Calculated properties

According to DFT (PBEsol), polar orthorhombic (Pca21) HfO2 with Sr on 6.25% of the cation sites and compensating vacancies on 3.12% of the O sites ((111) film at 0% biaxial strain, one quasi-random Hf30Sr2O62 cell, uniform polarization reversal through the tetragonal structure) (remark: not checked against measurements; the tetragonal structure is distorted) has a polarization switching barrier of 67.3 meV per formula unit, a reaction energy of polarization switching, E_final − E_initial, without dopant rearrangement of 64.3 meV per formula unit and a spontaneous polarization Ps (half the switched charge along c) of 42.2 μC/cm2.

According to PW6B95-D3(BJ)//ωB97X-D3(BJ), the gas-phase ligand exchange NiCp(NO) + Al(CH3)3 → Ni(CH3)(NO) + Al(CH3)2Cp (remark: not checked against measurements; spin-contaminated) has a relative enthalpy ΔH of the singlet TS in step 1 of 2 at 298 K (separated reactants as zero) of -3.6 kJ mol⁻¹.

According to DFT (r2SCAN), an O atom (bonded to 2 In and 1 Ga; 3.87 Å from the defect) at an O vacancy holding one H (charge -1; as H on metal; the missing O was bonded to 2 In and 2 Ga; nearest metals In at 1.9 Å, Ga at 2.1 Å, In at 2.2 Å, Ga at 2.3 Å and Ga at 3.4 Å) in In-Ga-O in the amorphous phase (In:Ga at. ratio 2:1) (remark: such values missed their lab check; a learned potential made the glass; it may ionize in a larger cell; metals trap two of the electrons, and in HSE06 such forms are almost never as stable as charge +1; includes a lasting rearrangement of the glass) has a ¹⁷O QCC (C_Q) of 2.21 MHz and an electric field gradient asymmetry parameter of 0.70.

According to r2SCAN+rVV10, Pdᵢ in wurtzite cadmium(II) selenide has a shortest Pd–Se separation, defect charge +2 of 2.75 Å and a shortest Pd–Se separation, defect charge +1 of 2.52 Å.

At the hybrid DFT (HSE06) level, Nb_{Hf}–Sc_{Hf} in baddeleyite-type hafnium(IV) oxide (in its lowest form at each charge) (remark: the supercell may bias an open shell's anisotropy; not checked against measurements) shows a CTL (+1/0) referenced to the valence band edge, cell volume changed hydrostatically by -1.5% of 0.371 eV, a CTL (+1/0) referenced to the valence band edge, cell volume changed hydrostatically by +1.5% of 0.401 eV, a defect level E(+1/0) − Ev, (001) biaxial strain of -2% of 0.420 eV, a defect level E(+1/0) − Ev, (001) biaxial strain of +2% of 0.403 eV, a defect level E(+1/0) − Ev, uniaxially stressed along [100] to -1% strain of 0.386 eV and a defect level E(+1/0) − Ev, uniaxially stressed along [100] to +1% strain of 0.381 eV.

According to RPBE on rescaled r2SCAN geometries, an isolated [100] nanowire with a diameter of 0.63 nm, made of tetragonal Ru₂Al₃ in I4/mmm, no. 139 (7 atoms per repeat, as Al4Ru3) (remark: this method missed its lab check on elements' work functions) has a work function of 3.78 eV.

At the HSE06 on r2SCAN geometries level, a Ga atom (bonded to 4 O; 3.10 Å from the defect) at interstitial H (charge -1; as H on metal; nearest metals Zn at 1.7 Å, Zn at 1.7 Å, Ga at 2.5 Å, Ga at 3.1 Å and Ga at 3.3 Å) in amorphous Ga-Zn oxide (Ga:Zn = 2:1) (remark: such values missed their lab check; a learned potential made the glass; usually not the lowest form at this charge; includes a lasting rearrangement of the glass) shows a quadrupole interaction constant C_Q of the ⁷¹Ga nucleus of -18.0 MHz.

According to HSE06 on r2SCAN geometries, an O atom (bonded to 1 In and 3 Zn; 2.44 Å from the defect) at interstitial H (charge +1; as a hydroxyl; nearest metals Zn at 2.3 Å, Zn at 2.5 Å, Zn at 2.5 Å, In at 2.6 Å and Zn at 2.7 Å) in In-Zn-O in the amorphous phase (In:Zn at. ratio 1:2) (remark: such values missed their lab check; a learned potential made the glass) has a ¹⁷O QCC (C_Q) of 3.83 MHz.

At the r2SCAN+rVV10 level, HfO₂:(Y,P) in the polar Pca2₁ phase, on 3.12% and 3.12% of cation sites respectively (stress-free, one quasi-random Hf30YPO64 cell) shows an effective coordination number of oxygen of 3.2 and an average bond distance of O to its bonded neighbors of 2.090 Å.

According to rev-vdW-DF2, one Cs atom on suspended single-layer 1H-TaS₂ with one O substituting for S on the upper side (remark: the same calculation in r2SCAN+rVV10 missed its lab check) has a binding energy at the most stable site, relative to the free atom (positive = bound) of 3.93 eV, an ETS − E_free atom for penetration through the sheet of 4.90 eV, a most favourable site energy per Cs atom relative to bulk Cs of -3.21 eV, a relative energy of the pass-through transition state (zero: Cs atom in its bulk) of 5.62 eV, a ΔE_min (ref. adatom on pristine sheet) of -0.31 eV and an ETS for penetration vs. adatom on the pristine sheet of 8.51 eV.

At the DFT (r2SCAN) level, a hydroxyl's O at interstitial H (charge -1; with two electrons trapped on metals) in amorphous phase of In-Ga-Zn-O with 2:1:3 cation stoichiometry (remark: such values missed their lab check; a learned potential made the glass; most sites may ionize in a larger cell; some sites aren't minima in HSE06; most sites include a lasting rearrangement of the glass; most sites are probably less stable than at charge +1) shows a size of the quadrupole coupling C_Q of ¹⁷O, mean over the 4 sites where it's bonded to 3 Zn of 4.41 MHz.

According to r2SCAN (VASP), arsenic on a boron site at a coherent twin boundary (CTB) on (111) in cubic boron monoarsenide (BAs) in F4̄3m, no. 216 (a rotation twin, charge 0) has an arsenic Bader net charge at the nearest site to the fault plane of 0.0 e, a minimum As–As separation at the site nearest the fault of 2.415 Å, an off-center displacement of As at the site closest to the fault plane of 0.03 Å, a Bader charge on As in the bulk-like region far from the fault of 0.0 e, a minimum As–As separation far from the fault plane of 2.419 Å and an off-center displacement of As far from the fault of 0.01 Å.

According to RPBE, a single P atom adsorbed on clean NiAl(110) (remark: not checked against measurements) has an adsorption energy relative to the free atom (negative = bound) of -3.901 eV.

At the ωB97M-V//r2SCAN+rVV10 level, the reaction O-H* + Sn(OMe)4 → O-Sn(OMe)3* + MeOH (first ligand exchange) on hydroxylated rutile SnO₂(110) with 4.7 terminal and 4.7 bridging OH groups per nm² (1.29 nm² cell) (remark: r2SCAN+rVV10 missed its lab check on barriers; a barrierless path may exist; a lower path may exist; other bonds change too; sensitive to the slab's thickness) shows an activation energy from the adsorbed state of 0.45 eV, a transition state energy with respect to the isolated reactants of -1.48 eV, a backward barrier from the adsorbed products of 0.02 eV and an Ea,overall incl. desorption (largest energy increase from any state to a later one) of 1.05 eV.

At the PBE0-D3(BJ)//ωB97X-D3(BJ) level, the gas-phase dissociative electron attachment e⁻ + MnCp(CO)(OH2) → MnCp(CO)⁻ + H2O (remark: not checked against measurements; a ground state's spin is unsure) shows a reaction threshold energy from thermochemistry at 0 K of -0.36 eV.

At the RPBE//rev-vdW-DF2 level, the elementary step CH₃CH(CH₃)OH* → CH₃CH(CH₃)O* + H* on CH₂CHCH₂-covered Mo(110) with 2.7 preadsorbed CH₂CHCH₂ per nm² (1.12 nm² cell) (remark: the barrier may be too high, as the path starts above the reactants' lowest state; any barrier to entering the layer is left out) shows a transition-state level on the energy profile, with the gas-phase reactant as zero of 0.93 eV.

At the r2SCAN+rVV10 level, a surface Al atom (bonded to 6 Al, and to Cl of the adsorbate; 0.4 Å above the adsorbate-free surface's top heavy atom) beside reacted Si2Cl6 (split into Cl5Si2 (on Al) and Cl (on Al)) on clean Al(111) (coverage 0.91 per nm²) (remark: other products may be lower) shows a shortest Al–Al bond of 2.83 Å, a longest Al-Al bond distance of 2.87 Å and a substrate–adsorbate bond distance d(Al–Cl) of 2.21 Å.

According to DD-r2SCAN, Ni_{Al} in rhombohedral lanthanum aluminium oxide (net spin 1 μB at charge 0 and 2 μB at charge -1) (remark: from an extrapolated curve; such barriers missed their lab check, and real ones can be far lower) has an Eb,p (classical, CC diagram, q = -1 before capture) of 0.10 eV.

According to TASK, a regular Ge-Si bond near the interface of SiO2 on Ge(001) (0.2 Å into the amorphous SiO2 from interface 2, at a site bonded to 2 Ge + 1 O + 1 Si) (remark: one site in one model; shallow levels aren't counted; a lower state of another sort isn't counted) has a stable defect charge state q from VBM to CBM of Ge of 0.00 e.

According to ωB97X-D3(BJ), the product complex of the gas-phase ligand exchange AlH(C2H5)2 + AlH3 → AlH2(C2H5) + AlH2(C2H5) (singlet) has an Al–C separation for the bond created by the reaction of 1.95 Å and a bond order (Mayer) of the Al–C bond formed on going from reactants to products of 1.06.

At the hybrid DFT (HSE06) level, an O atom (bonded to 1 Al at 1.90 Å and 2 Hf at 2.15 to 2.19 Å; bonded to the added Al; 1.8 Å into the monoclinic HfO2 from the interface) at an O vacancy with 2 Al in place of 2 Hf beside it (charge -2; 1.3 Å into the monoclinic HfO2 from the interface) in a stack of monoclinic-phase (001) HfO₂ on top of a-SiO₂ (remark: one small model of the interface; includes a wider rearrangement of the stack) shows an IAO atomic charge of oxygen in the electronic ground state of -0.83 e.

At the RPBE//r2SCAN+rVV10 level, the reaction WCl4* → WCl3* + Cl* (further dissociation; following WCl5 → WCl4* + Cl*; the grafted W is bonded to four Rh of the surface) on clean Rh(111) (0.99 nm² cell) (remark: not checked against measurements; its electronic state is in doubt; other bonds change too; r2SCAN+rVV10's magnetism here may be an artefact) shows a reaction energy of -0.01 eV.

At the r2SCAN+rVV10 on rescaled r2SCAN geometries level, helium trapped by the zirconium vacancy in orthorhombic zirconium disilicide (ZrSi₂) in Cmcm, no. 63 (He next to 10 Si) (remark: not checked against measurements) shows a vacancy trapping energy of interstitial helium neglecting zero-point energy (positive when trapping is favorable) of 2.35 eV and a zero-point-corrected vacancy binding energy E_bind of interstitial He (ZPE from r2SCAN, positive when binding is favorable) of 2.39 eV.

According to r2SCAN ΔSCF on r2SCAN+rVV10 geometries, a C atom (in C4H10AlO; bonded to 3 H and C; one of 2 alike) of the adsorbed product of the step AlMe2(OiPr) → AlMe(OiPr)* + Me* on pristine wurtzite ZnO(101̄0) (coverage 0.75 per nm²) (remark: its lab check passed, but had no case like this; the product may have lower forms) has a BE(C 1s) relative to E_vac of the surface prior to adsorption (single-line experimental calibration) of 289.76 eV.

According to r2SCAN+rVV10//rev-vdW-DF2, solid Ru(C16H20) (C16H20 has SMILES CC(C)(c1ccc[cH-]1)C(C)(C)c1ccc[cH-]1) (molecular crystal, space group P21/c, 12 formula units per primitive cell) (remark: the same calculation in rev-vdW-DF2 missed its lab check on differences between like compounds) has a static-lattice sublimation energy of 116.2 kJ mol⁻¹ and a sublimation enthalpy at 298 K, estimated as the static lattice energy magnitude minus 2RT of 111.3 kJ mol⁻¹.

At the optB86b-vdW on r2SCAN geometries level, Hf_{Zr} in cubic zirconium(IV) carbide (ZrC) in Fm3̄m, no. 225 (rich limits set by the pure elements or spontaneous vacancies, ignoring other compounds) (remark: not checked against measurements) shows a solution energy of Hf under Zr-rich conditions, relative to bulk Hf of -0.89 eV and a solution energy of Hf under C-rich conditions, relative to bulk Hf of -2.08 eV.

At the HSE06 on r2SCAN geometries level, an O atom (bonded to 4 In; 3.34 Å from the defect) at an O vacancy (charge 0; the missing O was bonded to 4 In; nearest metals In at 1.5 Å, In at 2.2 Å, In at 2.2 Å, In at 2.5 Å and In at 3.7 Å) in In-Ga-O in the amorphous phase (In:Ga at. ratio 3:1) (remark: such values missed their lab check; a learned potential made the glass) shows a ¹⁷O QCC (C_Q) of -2.62 MHz.

At the r2SCAN+rVV10 level, the etch step (*Ge)GeCl3 → *GeCl + GeCl2(g) (GeCl2 leaving) on Ge(111), with one H on each top Ge atom (1.25 nm² cell) shows a d(Ge–Cl) of the new bond in the product of 2.20 Å.

At the r2SCAN+rVV10 level, monoclinic (P21/c) Hf0.5Zr0.5O2 with Se on 6.25% of the anion sites (stress-free, one quasi-random Hf16Zr16O60Se4 cell) shows an effective coordination number of selenium of 4.3 and an average bond distance of Se to its bonded neighbors of 2.705 Å.

According to LC-ωPBE-D3(BJ)/SMD//B3LYP-D4 with no outer waters, the aqueous conversion of [Au(C3H2O4)(OH)(H2O)] (square planar, singlet, ligand bound by 2 carboxyl O) to [Au(C3H3O4)(OH)2] (square planar, singlet, ligand bound by 2 carboxyl O, protonated at carboxyl O) (balanced by liquid water; ligand, in any protonation state: malonate) (remark: not checked against measurements) has a ΔG° at 25 °C of 15.5 kJ mol⁻¹.

According to PBEsol on r2SCAN geometries, Fe impurity in cubic tantalum(IV) carbide (TaC) in Fm3̄m, no. 225 (rich limits set by the pure elements or spontaneous vacancies, ignoring other compounds) (remark: the same calculation in r2SCAN missed its lab check) has a Q (V_Ta mechanism, equilibrium, Ta-rich, from the most stable site) of 7.72 eV, an equilibrium Ea for C-vacancy-assisted diffusion from the ground-state site, Ta-rich of 3.35 eV, an equilibrium Ea for Ta-vacancy-assisted diffusion from the ground-state site, C-rich of 7.29 eV and a Q (V_C mechanism, equilibrium, C-rich, from the most stable site) of 4.63 eV.

At the hybrid DFT (HSE06) level, Na_{Al} in alpha-aluminum(III) oxide in R3̄c, no. 167 (charge -1, spin 1/2, about C1 symmetry, nucleus: Al with 6 O at 1.81 to 2.04 Å, 1.88 Å from the atom with the most spin) shows an aluminum-27 nuclear quadrupole coupling eQV_zz/h of -4.81 MHz, an asymmetry parameter η of 0.83, a spin-up minus spin-down electron count in the atom's Voronoi cell of -0.007 electrons, a spin-up minus spin-down s occupation in the atom's PAW sphere of -0.003 electrons, a p contribution to the site's PAW-sphere spin magnetisation of -0.004 electrons and a d-projected spin magnetization within the atom's PAW sphere of -0.001 electrons.